{"compound": "Al₆P₄SbAs", "space_group": "#8", "method": "rVV10", "remark": "doubtful", "mean electron mass [m_e]": 0.33}
{"compound": "Ba3Si2", "space_group": "P43212", "method": "PBE+D3(BJ)", "mean electron mass [m_e]": 1.48}
{"compound": "ZrTiO4", "space_group": "I41/amd", "method": "LDA", "mean electron mass [m_e]": 1.22}
{"compound": "beta-Ge3N4", "space_group": "P63/m", "system": "+1% biaxial strain in the (0001) plane", "method": "PW91", "mean electron mass [m_e]": 0.24}